Relaxed structures from a DFT study of interstitial H near the interface of SiO2 on Si0.5Ge0.5(001) strained to Si

They can include metastable forms and reference structures, such as a clean host or a free molecule. Learned potentials proposed many of the starting structures, and made any amorphous part.

A periodic cell (Ge44H7O69Si89, charge -1), relaxed in r2SCAN:
209
Lattice="10.8886 0 0 0 10.8886 0 0.5626 0.159 30.5215" pbc="T T T"
O 8.268 2.598 0.427
Si 4.376 4.108 0.637
Si 1.547 6.913 0.591
Si 1.369 1.257 0.742
Si 7.103 1.412 0.763
Si 7.507 7.342 0.783
Si 9.148 9.096 0.776
Si 9.381 3.691 0.862
Si 4.931 10.343 0.919
Si 2.746 5.322 1.888
Ge 5.622 8.274 1.924
Si 2.919 0.033 2.002
Si 8.336 5.492 2.003
Ge 0.161 8.238 1.983
Ge 5.692 2.796 2.086
Si 8.216 10.786 2.122
Ge 0.095 2.605 2.198
Ge 4.189 6.775 3.243
Ge 4.173 1.464 3.448
Si 1.511 4.046 3.448
Ge 9.718 6.804 3.448
Si 1.557 9.575 3.392
Ge 9.589 1.226 3.547
Si 7.02 4.169 3.474
Si 6.908 9.487 3.539
Si 2.891 8.173 4.728
Ge 5.544 5.457 4.807
Si 2.872 2.799 4.892
Si 8.319 2.756 4.851
Ge 0.164 5.399 4.869
Si 8.336 8.184 4.859
Ge 0.165 10.802 4.9
Ge 5.538 10.898 4.858
Ge 1.583 6.821 6.214
Ge 6.967 6.811 6.238
Si 4.166 9.512 6.216
Ge 1.532 1.365 6.253
Ge 6.965 1.387 6.25
Si 4.213 4.127 6.272
Si 9.657 4.058 6.265
Si 9.654 9.494 6.295
Si 8.294 5.395 7.631
Ge 5.583 8.219 7.641
Si 2.844 10.841 7.637
Si 8.304 10.871 7.65
Ge 0.154 2.74 7.681
Ge 5.596 2.775 7.663
Si 2.88 5.447 7.668
Ge 0.175 8.169 7.659
Ge 4.185 1.359 9.016
Ge 9.653 6.764 9.03
Ge 9.633 1.353 9.085
Si 1.553 4.083 9.059
Si 6.989 4.087 9.079
Ge 4.212 6.829 9.082
Si 1.526 9.524 9.07
Si 6.961 9.551 9.056
Si 8.308 8.169 10.399
Ge 5.559 10.894 10.449
Si 2.893 2.745 10.451
Si 8.309 2.754 10.493
Ge 5.607 5.42 10.482
Ge 11.035 5.381 10.458
Si 2.866 8.216 10.48
Ge 11.03 10.843 10.488
Si 9.602 9.478 11.826
Ge 1.568 1.358 11.863
Ge 6.917 1.399 11.886
Si 4.227 4.071 11.875
Si 9.671 4.068 11.896
Ge 1.544 6.776 11.852
Ge 7.016 6.814 11.875
Si 4.183 9.581 11.872
Ge 10.963 8.111 13.217
Ge 5.597 8.245 13.208
Si 8.225 10.803 13.183
Ge 11.077 2.727 13.275
Si 2.912 5.41 13.262
Si 8.349 5.416 13.297
Si 2.872 10.892 13.334
Ge 5.569 2.794 13.382
Ge 9.611 1.246 14.512
Ge 4.273 6.849 14.627
Si 1.463 9.439 14.558
Si 1.598 4.075 14.664
Si 6.923 9.537 14.681
Ge 4.181 1.396 14.832
Si 7.029 4.145 14.752
Ge 9.65 6.774 14.773
Si 10.944 10.716 15.865
Si 8.382 2.655 15.98
Si 2.804 8.163 15.972
Ge 11.134 5.378 16.11
Ge 5.822 5.709 16.123
Si 8.276 8.236 16.089
Si 3.037 2.996 16.22
Ge 5.624 10.882 16.185
O 1.102 0.878 16.569
Si 10.095 3.59 17.264
Si 7.323 1.155 17.428
Si 4.242 4.602 17.362
Si 1.838 6.576 17.404
Si 3.981 9.596 17.362
Si 9.451 9.749 17.377
Si 0.832 1.987 17.717
O 2.32 2.646 17.715
Ge 6.949 7.181 17.773
O 3.079 5.633 17.923
O 8.423 10.924 17.928
H 3.071 10.544 18.065
O 5.021 3.963 18.645
H 9.684 3.969 18.628
O 6.811 1.99 18.737
O 1.128 7.205 18.732
O 10.011 8.958 18.708
Si 5.342 8.546 18.889
O 0.392 1.173 19.047
Si 6.335 3.394 19.384
O 7.563 4.463 19.4
O 9.608 6.404 19.462
Si 10.648 7.661 19.452
Si 8.023 6.018 19.632
O 5.944 9.841 19.729
O 4.755 7.526 20.046
Si 10.959 1.216 20.625
O 9.358 1.16 20.935
O 5.877 3.108 20.894
O 11.044 8.121 20.953
O 0.694 2.589 21.178
O 7.743 6.311 21.218
Si 5.65 10.411 21.222
O 4.657 0.792 21.284
O 0.717 10.759 21.276
O 3.282 2.979 21.503
Si 4.736 2.346 21.741
Si 4.574 7.671 21.653
O 7.051 10.914 21.824
O 1.612 4.961 21.917
Si 10.928 9.423 21.905
O 3.052 7.269 22.02
Si 8.61 0.269 22.077
Si 1.806 3.34 22.07
O 4.949 9.202 22.057
O 9.347 9.716 22.133
O 5.533 6.673 22.474
Si 7.03 6.104 22.663
Si 2.351 6.064 22.845
O 6.995 4.552 23.141
O 5.22 2.526 23.277
O 0.749 9.138 23.318
O 8.777 1.033 23.482
O 1.56 2.808 23.571
O 3.492 5.243 23.646
O 7.754 6.973 23.818
O 1.352 6.674 23.947
Si 6.217 3.5 24.111
H 1.99 3.231 24.322
Si 0.669 8.03 24.489
O 10.044 7.673 24.839
Si 8.111 1.196 24.941
O 7.233 2.558 24.94
O 5.352 4.355 25.179
Si 3.927 5.109 25.192
Si 8.568 7.185 25.202
O 7.194 10.764 25.238
O 2.745 4.197 25.835
O 1.4 8.596 25.796
O 4.043 6.574 25.859
O 9.328 1.351 25.992
O 8.611 5.766 25.992
O 7.928 8.357 26.12
O 5.419 8.856 26.153
Si 6.879 9.577 26.312
H 2.819 10.614 26.342
O 0.728 2.683 26.631
Si 4.567 7.692 26.912
Si 2.148 9.457 26.94
Si 10.134 2.188 27.119
Si 2.001 3.55 27.126
O 9.27 3.535 27.405
Si 8.871 5.108 27.456
O 3.278 8.44 27.585
O 6.969 10.287 27.755
O 3.078 2.603 27.867
O 5.112 4.286 27.895
O 5.45 6.918 28.027
O 5.449 1.584 28.052
O 1.565 4.762 28.088
O 10.089 5.939 28.142
O 1.106 9.946 28.066
O 7.52 5.268 28.313
O 10.369 1.168 28.354
Si 4.558 2.864 28.477
Si 5.955 5.488 28.613
Si 6.276 0.401 28.827
Si 11.319 5.397 29.055
Si 11.051 10.78 29.101
H 3.244 8.279 29.545
O 7.417 1.133 29.697
O 9.955 9.763 29.724
O 5.274 10.422 29.759
O 1.105 6.58 29.898
H 7.785 7.24 29.872
O 10.751 4.242 30.009
O 4.517 3.078 30.08
O 5.701 5.397 30.211
H 2.462 2.391 30.309
O 1.036 0.374 30.358
O 3.336 7.912 30.435

A periodic cell (Ge44H7O69Si89, charge -1), relaxed in r2SCAN:
209
Lattice="10.8886 0 0 0 10.8886 0 0.5626 0.159 30.5215" pbc="T T T"
O 3.139 8.256 0.022
O 8.456 2.686 0.384
Si 4.095 9.434 0.636
Si 1.35 1.231 0.727
Si 4.373 4.161 0.658
Si 7.334 1.579 0.764
Si 9.577 3.867 0.799
Si 7.533 7.341 0.776
Si 9.166 9.088 0.771
Si 0.697 6.117 0.954
Si 2.756 5.39 1.887
Ge 5.731 2.809 2.043
Si 8.39 5.502 1.99
Ge 0.155 8.179 1.966
Ge 5.678 8.247 1.979
Si 2.845 10.872 2.023
Si 8.287 10.814 2.114
Ge 0.178 2.682 2.163
Ge 4.199 6.77 3.273
Ge 4.222 1.415 3.379
Si 1.514 9.515 3.411
Ge 9.654 1.293 3.51
Si 1.596 4.062 3.458
Si 7.043 4.186 3.452
Ge 9.659 6.86 3.491
Si 6.91 9.567 3.528
Si 2.9 8.169 4.747
Si 8.341 2.776 4.831
Ge 0.17 5.412 4.832
Ge 5.558 5.446 4.812
Ge 5.536 0.027 4.877
Si 2.906 2.751 4.861
Si 8.282 8.212 4.885
Ge 0.153 10.804 4.889
Ge 1.545 1.351 6.24
Ge 6.989 1.409 6.24
Si 9.678 4.077 6.25
Ge 1.578 6.812 6.213
Si 4.165 9.515 6.225
Si 4.223 4.103 6.257
Ge 6.948 6.815 6.258
Si 9.635 9.512 6.292
Si 8.312 5.407 7.625
Ge 0.173 8.179 7.644
Si 2.847 10.844 7.643
Ge 0.168 2.747 7.662
Ge 5.617 2.786 7.662
Si 2.88 5.431 7.654
Ge 5.571 8.219 7.656
Si 8.307 10.887 7.655
Ge 4.196 1.368 9.009
Ge 9.662 6.776 9.027
Ge 9.644 1.369 9.079
Si 1.557 4.083 9.056
Si 7.004 4.103 9.076
Ge 4.2 6.821 9.081
Si 1.524 9.526 9.068
Si 6.961 9.558 9.055
Si 2.903 2.751 10.447
Si 8.313 8.178 10.395
Ge 5.563 10.902 10.449
Si 8.321 2.768 10.491
Ge 5.613 5.428 10.478
Ge 11.042 5.389 10.452
Si 2.86 8.214 10.479
Ge 11.033 10.852 10.483
Si 9.606 9.488 11.822
Ge 1.576 1.365 11.857
Ge 6.925 1.41 11.881
Si 4.233 4.079 11.872
Si 9.679 4.081 11.896
Ge 1.544 6.779 11.858
Ge 7.021 6.824 11.872
Si 4.184 9.584 11.866
Ge 10.963 8.12 13.217
Ge 5.602 8.255 13.205
Si 8.232 10.813 13.179
Ge 11.087 2.737 13.271
Si 2.919 5.415 13.262
Si 8.354 5.427 13.296
Si 2.877 10.898 13.33
Ge 5.575 2.804 13.379
Ge 9.62 1.255 14.506
Ge 4.28 6.856 14.623
Si 1.466 9.448 14.555
Si 1.605 4.081 14.668
Si 7.035 4.155 14.75
Si 6.929 9.548 14.677
Ge 4.186 1.406 14.828
Ge 9.653 6.784 14.776
Si 10.948 10.725 15.864
Si 8.392 2.664 15.973
Si 2.809 8.169 15.963
Ge 11.139 5.386 16.11
Ge 5.826 5.717 16.122
Si 8.279 8.247 16.09
Si 3.04 3 16.227
Ge 5.631 10.895 16.181
O 1.102 0.885 16.576
Si 10.1 3.598 17.264
Si 3.982 9.608 17.348
Si 7.332 1.168 17.423
Si 4.248 4.608 17.364
Si 1.846 6.585 17.401
Si 9.456 9.76 17.377
Si 0.831 1.992 17.727
O 2.322 2.649 17.722
Ge 6.947 7.196 17.773
O 3.084 5.64 17.921
O 8.429 10.935 17.928
H 3.071 10.555 18.051
O 5.032 3.98 18.65
H 9.677 3.981 18.624
O 6.827 2.012 18.73
O 1.138 7.22 18.727
O 10.021 8.974 18.71
Si 5.333 8.562 18.881
O 0.384 1.177 19.055
Si 6.349 3.413 19.384
O 7.572 4.487 19.41
O 9.619 6.42 19.456
Si 10.661 7.676 19.451
Si 8.032 6.044 19.631
O 5.925 9.86 19.724
O 4.734 7.545 20.033
Si 10.964 1.223 20.637
O 5.897 3.116 20.893
O 9.367 1.171 20.971
O 11.064 8.13 20.952
O 0.709 2.599 21.17
O 7.758 6.357 21.215
Si 5.646 10.419 21.222
O 4.666 0.81 21.307
O 0.726 10.768 21.29
O 3.301 3.005 21.499
Si 4.56 7.682 21.641
Si 4.753 2.369 21.746
O 7.057 10.902 21.815
O 1.614 4.971 21.923
Si 10.94 9.426 21.913
O 3.038 7.288 22.018
Si 8.611 0.256 22.089
Si 1.821 3.351 22.063
O 4.942 9.209 22.053
O 9.356 9.707 22.127
O 5.525 6.673 22.443
Si 7.033 6.142 22.653
Si 2.348 6.08 22.847
O 7.036 4.587 23.127
O 5.241 2.57 23.279
O 0.749 9.14 23.333
O 8.75 0.981 23.515
O 1.582 2.804 23.56
O 3.509 5.276 23.634
O 7.714 7.041 23.814
O 1.348 6.679 23.957
Si 6.256 3.539 24.102
H 2.055 3.199 24.302
Si 0.656 8.031 24.503
O 10.025 7.678 24.834
O 7.258 2.586 24.935
Si 8.1 1.201 24.972
O 5.405 4.416 25.162
Si 3.952 5.111 25.173
Si 8.537 7.222 25.199
O 7.152 10.812 25.347
O 2.816 4.106 25.762
O 1.375 8.585 25.824
O 4.018 6.559 25.887
O 9.336 1.347 25.998
O 8.545 5.785 25.955
O 7.928 8.396 26.144
O 5.412 8.854 26.206
H 2.829 10.58 26.348
Si 6.861 9.593 26.392
O 0.761 2.637 26.618
Si 4.553 7.675 26.938
Si 2.14 9.441 26.962
Si 10.152 2.195 27.11
Si 2.041 3.523 27.064
O 9.297 3.559 27.342
Si 8.887 5.132 27.406
O 3.267 8.423 27.616
O 3.107 2.609 27.863
O 5.179 4.258 27.909
O 1.603 4.806 27.916
O 6.932 10.261 27.868
O 10.13 5.992 28.004
O 5.456 6.901 28.037
O 1.116 9.976 28.086
O 5.46 1.573 28.197
O 7.568 5.286 28.32
O 10.351 1.178 28.359
Si 4.562 2.879 28.523
Si 5.998 5.481 28.62
Si 11.371 5.432 28.9
Si 6.275 0.384 28.96
Si 11.02 10.78 29.105
H 3.405 8.454 29.625
O 9.924 9.746 29.704
O 10.756 4.24 29.798
O 1.215 6.552 29.791
O 7.412 1.075 29.859
H 7.759 7.278 29.869
O 5.254 10.439 29.882
O 4.446 3.152 30.11
H 2.51 2.24 30.225
O 5.743 5.407 30.218
O 0.941 0.364 30.41

A periodic cell (Ge44H7O69Si89, charge +1), relaxed in r2SCAN:
209
Lattice="10.8886 0 0 0 10.8886 0 0.5626 0.159 30.5215" pbc="T T T"
O 8.45 2.737 0.226
O 2.913 8.178 0.153
Si 4.434 4.105 0.628
Si 1.326 1.234 0.69
Si 7.357 1.589 0.734
Si 1.794 7.113 0.707
Si 9.131 9.098 0.739
Si 3.996 9.354 0.661
Si 7.503 7.34 0.77
Si 9.477 3.85 0.905
Si 2.85 5.351 1.889
Ge 5.761 2.784 2.049
Si 8.296 5.51 2.05
Ge 0.123 8.222 1.964
Ge 5.647 8.234 1.971
Si 2.827 10.896 2.003
Si 8.308 10.841 2.101
Ge 0.133 2.632 2.174
Ge 4.226 6.771 3.324
Ge 4.243 1.39 3.366
Si 1.546 4.077 3.413
Si 1.51 9.552 3.422
Si 7.016 4.157 3.501
Ge 9.72 6.79 3.459
Si 6.909 9.577 3.487
Ge 9.639 1.272 3.561
Si 2.913 2.766 4.799
Si 2.883 8.176 4.75
Si 8.324 8.212 4.808
Si 8.333 2.763 4.865
Ge 0.188 5.395 4.869
Ge 5.561 5.433 4.858
Ge 0.159 10.806 4.926
Ge 5.548 10.899 4.881
Ge 1.566 1.38 6.225
Ge 1.581 6.821 6.229
Ge 6.988 6.835 6.228
Si 4.168 9.51 6.224
Ge 6.975 1.397 6.26
Si 4.2 4.085 6.26
Si 9.675 4.064 6.269
Si 9.628 9.494 6.287
Si 8.311 5.412 7.625
Ge 5.586 8.214 7.643
Si 2.852 10.853 7.633
Ge 0.173 2.738 7.67
Ge 5.596 2.775 7.671
Si 2.877 5.426 7.659
Ge 0.159 8.172 7.654
Si 8.301 10.87 7.656
Ge 4.189 1.357 9.024
Ge 9.657 6.768 9.04
Ge 9.645 1.351 9.076
Si 1.553 4.081 9.063
Si 6.995 4.101 9.068
Ge 4.215 6.81 9.071
Si 1.522 9.532 9.056
Si 6.957 9.551 9.061
Si 8.306 8.171 10.401
Si 2.894 2.745 10.453
Si 8.314 2.758 10.479
Ge 5.612 5.42 10.482
Ge 11.038 5.382 10.462
Si 2.863 8.211 10.46
Ge 11.034 10.844 10.486
Ge 5.56 10.893 10.456
Si 9.602 9.482 11.823
Ge 1.568 1.361 11.863
Ge 6.92 1.407 11.881
Si 4.228 4.071 11.874
Si 9.669 4.068 11.893
Ge 1.546 6.782 11.85
Ge 7.014 6.818 11.877
Si 4.176 9.573 11.864
Ge 10.963 8.117 13.214
Ge 5.591 8.246 13.206
Si 8.223 10.806 13.178
Ge 11.073 2.728 13.272
Si 2.914 5.413 13.258
Si 8.346 5.417 13.293
Si 2.87 10.89 13.329
Ge 5.565 2.794 13.38
Ge 9.606 1.248 14.508
Ge 4.271 6.851 14.627
Si 1.463 9.443 14.559
Si 1.596 4.077 14.658
Si 7.023 4.148 14.747
Si 6.918 9.541 14.677
Ge 4.176 1.394 14.832
Ge 9.646 6.78 14.765
Si 10.937 10.719 15.864
Si 8.375 2.658 15.971
Si 2.806 8.167 15.97
Ge 11.133 5.387 16.094
Ge 5.816 5.707 16.121
Si 8.269 8.236 16.083
Si 3.023 2.992 16.225
Ge 5.619 10.883 16.186
O 1.085 0.886 16.57
Si 10.082 3.61 17.245
Si 7.319 1.16 17.426
Si 4.236 4.597 17.361
Si 1.836 6.578 17.396
Si 3.978 9.598 17.369
Si 9.443 9.75 17.374
Si 0.802 2.001 17.713
O 2.298 2.651 17.716
Ge 6.945 7.181 17.771
O 3.075 5.633 17.913
O 8.416 10.925 17.921
H 3.062 10.551 18.056
O 5.02 3.966 18.641
H 9.663 3.998 18.604
O 6.811 1.996 18.735
O 1.121 7.203 18.718
O 10.004 8.957 18.7
Si 5.343 8.549 18.899
O 11.2 1.201 19.034
Si 6.332 3.398 19.385
O 7.559 4.467 19.41
Si 10.646 7.662 19.444
O 9.604 6.408 19.469
Si 8.02 6.021 19.635
O 5.945 9.845 19.738
O 4.77 7.524 20.059
Si 10.92 1.245 20.62
O 5.866 3.113 20.893
O 11.057 8.13 20.94
O 9.334 1.198 21.009
O 0.675 2.618 21.147
O 7.732 6.324 21.221
Si 5.64 10.418 21.226
O 0.698 10.785 21.243
O 4.641 0.797 21.277
O 3.266 2.996 21.501
Si 4.717 2.352 21.727
Si 4.575 7.68 21.663
O 1.589 4.987 21.891
Si 10.926 9.444 21.87
O 7.031 10.922 21.854
Si 1.784 3.364 22.04
O 3.045 7.292 22.024
Si 8.592 0.256 22.111
O 4.942 9.211 22.068
O 9.342 9.709 22.11
O 5.53 6.686 22.506
Si 7.028 6.107 22.663
Si 2.316 6.091 22.819
O 6.998 4.551 23.141
O 5.2 2.531 23.27
O 0.761 9.183 23.286
O 1.518 2.841 23.547
O 8.745 0.928 23.571
O 3.454 5.261 23.625
O 7.769 6.955 23.836
O 1.307 6.7 23.928
Si 6.208 3.496 24.091
H 1.99 3.249 24.279
Si 0.662 8.083 24.451
O 7.202 2.551 24.949
O 10.029 7.807 24.858
Si 8.075 1.189 25.005
Si 3.93 5.118 25.145
O 5.347 4.364 25.162
Si 8.584 7.219 25.198
O 7.161 10.789 25.441
O 2.759 4.213 25.827
O 4.056 6.567 25.846
O 1.427 8.637 25.756
O 9.298 1.427 26.047
O 8.751 5.803 25.999
O 7.861 8.312 26.163
O 5.357 8.874 26.333
Si 6.852 9.548 26.445
H 2.969 10.523 26.49
O 0.794 2.631 26.642
Si 4.533 7.626 26.966
Si 2.16 9.4 26.963
Si 10.18 2.21 27.134
Si 2.072 3.502 27.094
O 9.439 3.618 27.505
Si 9.001 5.183 27.465
O 3.155 8.245 27.651
O 3.176 2.584 27.821
O 5.339 4.141 27.918
O 6.978 10.164 27.946
O 1.639 4.688 28.12
O 5.412 6.814 28.06
O 1.093 9.906 28.068
O 5.439 1.442 28.242
O 10.237 6.041 28.153
O 7.65 5.361 28.323
O 10.386 1.176 28.375
Si 4.622 2.806 28.513
Si 6.065 5.429 28.605
H 2.151 7.292 28.855
Si 6.236 0.248 29.005
Si 0.609 5.521 29.005
Si 11.03 10.75 29.081
O 1.619 6.822 29.56
O 9.916 9.73 29.679
O 5.177 10.238 29.848
O 7.331 0.974 29.94
H 7.769 7.257 29.861
O 4.455 3.113 30.098
H 2.433 2.282 30.185
O 5.807 5.354 30.207
O 11.01 4.753 30.301
O 0.973 0.304 30.389

A periodic cell (Ge44H7O69Si89, charge +1), relaxed in r2SCAN:
209
Lattice="10.8886 0 0 0 10.8886 0 0.5626 0.159 30.5215" pbc="T T T"
H 5.515 6.077 0.119
O 2.895 8.128 0.13
O 8.376 2.673 0.242
Si 1.692 7.086 0.58
Si 3.943 9.312 0.63
Si 1.323 1.22 0.706
Si 7.298 1.531 0.746
Si 4.321 4.069 0.74
Si 9.164 9.125 0.741
Si 9.457 3.776 0.837
Si 7.545 7.355 0.799
Si 2.768 5.407 1.906
Si 8.332 5.478 2.017
Ge 0.146 8.224 1.966
Ge 5.62 8.223 1.959
Si 2.809 10.858 2.007
Ge 5.743 2.763 2.073
Si 8.283 10.82 2.119
Ge 0.109 2.617 2.169
Ge 4.212 6.754 3.334
Ge 4.208 1.364 3.376
Si 1.521 4.057 3.418
Ge 9.726 6.786 3.443
Si 1.491 9.543 3.442
Si 7.025 4.157 3.491
Si 6.895 9.546 3.494
Ge 9.627 1.258 3.565
Si 2.89 2.752 4.806
Si 2.871 8.167 4.759
Si 8.315 8.183 4.807
Si 8.324 2.751 4.865
Ge 0.175 5.387 4.871
Ge 5.561 5.422 4.855
Ge 0.147 10.801 4.939
Ge 5.538 10.883 4.883
Ge 1.549 1.372 6.239
Ge 1.573 6.806 6.233
Ge 6.98 6.82 6.237
Si 4.157 9.499 6.231
Ge 6.967 1.385 6.26
Si 4.196 4.071 6.254
Si 9.663 4.056 6.271
Si 9.617 9.478 6.286
Si 8.303 5.401 7.632
Ge 5.58 8.206 7.647
Si 2.842 10.845 7.639
Ge 0.161 2.735 7.679
Ge 5.588 2.762 7.671
Si 2.874 5.413 7.658
Ge 0.151 8.161 7.657
Si 8.294 10.858 7.657
Ge 4.182 1.348 9.028
Ge 9.652 6.758 9.045
Ge 9.637 1.341 9.079
Si 1.549 4.075 9.067
Si 6.987 4.09 9.071
Ge 4.209 6.801 9.073
Si 1.513 9.522 9.059
Si 6.951 9.544 9.065
Si 8.302 8.164 10.405
Si 2.889 2.739 10.457
Si 8.308 2.75 10.482
Ge 5.608 5.413 10.485
Ge 11.036 5.377 10.467
Si 2.858 8.203 10.462
Ge 11.028 10.838 10.49
Ge 5.555 10.886 10.46
Si 9.598 9.476 11.827
Ge 1.564 1.355 11.867
Ge 6.915 1.401 11.884
Si 4.223 4.066 11.877
Si 9.665 4.061 11.895
Ge 1.543 6.776 11.855
Ge 7.01 6.812 11.881
Si 4.172 9.566 11.868
Ge 10.961 8.112 13.217
Ge 5.589 8.242 13.211
Si 8.22 10.802 13.179
Ge 11.071 2.724 13.277
Si 2.913 5.41 13.263
Si 8.345 5.413 13.297
Si 2.868 10.885 13.332
Ge 5.564 2.792 13.383
Ge 9.602 1.244 14.509
Ge 4.271 6.846 14.633
Si 1.461 9.438 14.561
Si 1.595 4.075 14.663
Si 6.917 9.539 14.681
Ge 4.176 1.393 14.832
Si 7.023 4.146 14.752
Ge 9.647 6.776 14.77
Si 10.938 10.719 15.863
Si 8.377 2.656 15.974
Si 2.805 8.164 15.972
Ge 11.132 5.384 16.103
Ge 5.821 5.709 16.128
Si 8.275 8.239 16.085
Si 3.03 2.994 16.226
Ge 5.62 10.885 16.188
O 1.09 0.896 16.549
Si 10.084 3.604 17.253
Si 7.319 1.164 17.432
Si 4.239 4.599 17.368
Si 1.836 6.579 17.403
Si 3.977 9.6 17.365
Si 9.447 9.754 17.379
Si 0.811 1.996 17.709
O 2.305 2.648 17.714
Ge 6.953 7.186 17.774
O 3.074 5.632 17.918
O 8.416 10.926 17.922
H 3.059 10.552 18.052
O 5.022 3.969 18.649
H 9.659 3.99 18.61
O 6.817 2.005 18.738
O 1.124 7.21 18.725
O 10.006 8.961 18.705
Si 5.347 8.556 18.891
O 11.226 1.175 19.022
Si 6.335 3.405 19.394
O 7.558 4.479 19.424
O 9.61 6.41 19.47
Si 10.649 7.667 19.452
Si 8.025 6.031 19.647
O 5.942 9.855 19.731
O 4.778 7.525 20.045
Si 10.94 1.228 20.608
O 5.872 3.115 20.901
O 11.052 8.133 20.949
O 9.349 1.174 20.972
O 0.686 2.607 21.13
O 7.75 6.343 21.234
Si 5.652 10.414 21.229
O 0.721 10.779 21.247
O 4.663 0.798 21.302
O 3.274 2.983 21.514
Si 4.577 7.676 21.648
Si 4.73 2.354 21.745
O 7.055 10.895 21.846
O 1.595 4.976 21.873
Si 10.951 9.444 21.891
Si 1.786 3.355 22.035
O 3.049 7.28 21.998
Si 8.611 0.265 22.103
O 4.947 9.204 22.059
O 9.374 9.727 22.162
O 5.529 6.679 22.489
Si 7.03 6.122 22.671
Si 2.332 6.075 22.799
O 7.014 4.565 23.142
O 5.217 2.546 23.286
O 0.81 9.167 23.291
O 8.747 1.008 23.528
O 1.503 2.839 23.541
O 3.475 5.238 23.592
O 1.347 6.681 23.924
O 7.727 6.978 23.863
Si 6.223 3.519 24.102
H 1.981 3.232 24.277
Si 0.687 8.056 24.448
O 10.043 7.752 24.778
Si 8.109 1.232 24.982
O 7.219 2.585 24.97
Si 3.929 5.131 25.122
O 5.362 4.397 25.169
Si 8.599 7.23 25.195
O 7.214 10.818 25.405
O 2.775 4.215 25.81
O 4.038 6.59 25.804
O 1.394 8.594 25.785
O 9.34 1.444 26.013
O 8.729 5.821 26.015
O 7.962 8.366 26.173
O 5.45 8.853 26.162
H 2.816 10.62 26.345
Si 6.899 9.569 26.389
O 0.786 2.683 26.649
Si 4.548 7.699 26.86
Si 2.153 9.446 26.922
Si 10.182 2.232 27.129
Si 2.055 3.569 27.098
O 9.395 3.617 27.485
Si 9.022 5.194 27.471
O 3.284 8.433 27.551
O 3.146 2.625 27.835
O 5.32 4.157 27.923
O 6.918 10.173 27.904
O 5.442 6.86 27.965
O 1.652 4.772 28.088
O 1.102 9.946 28.052
O 10.219 6.045 28.181
O 5.403 1.461 28.274
O 7.644 5.359 28.335
O 10.373 1.192 28.366
Si 4.585 2.82 28.513
Si 6.064 5.469 28.456
Si 6.185 0.224 28.993
Si 0.61 5.537 29.05
Si 11.033 10.766 29.062
O 9.917 9.753 29.68
O 1.433 6.73 29.769
O 5.126 10.209 29.825
H 7.76 7.243 29.896
O 7.279 0.91 29.958
O 4.446 3.196 30.087
O 10.924 4.484 30.12
H 2.48 2.268 30.231
O 5.739 5.443 30.168
O 0.964 0.323 30.38
